Crystal; Space group; Functional; Remark; Energy of mixing from TiVO4 and TiTaO4 in the Pc structure [meV/atom]
VTaTi2O8; P1; LDA+U; doubtful: it includes the strain energy of another functional's geometry; -87.61